Within r2SCAN ΔSCF on r2SCAN+rVV10 geometries, an O atom (in Cl3HHfInO2; bonded to Hf and In) of the adsorbed product of the step In-O-H* + HfCl4 → In-O-HfCl3* + HCl (earlier: InMe3 binds at O-H and loses Me as CH4, then H2O replaces the grafted group's Me with OH, releasing CH4 (twice)) on low-cristobalite SiO2 (101) facet terminated by single silanols at 4.9/nm² (coverage 0.61 per nm²) (remark: its lab check passed, but had no case like this; the product may have lower forms) is found to have an O 1s binding energy (referenced to the vacuum level of the adsorbate-free surface, calibrated to one measured line) of 536.50 eV, a ΔEB(O 1s) relative to the substrate line of -1.47 eV, an initial-state contribution to the O 1s core-level shift relative to the substrate peak of -0.30 eV and a final-state relaxation term in BE(O 1s) − BE(substrate O 1s) of -1.17 eV.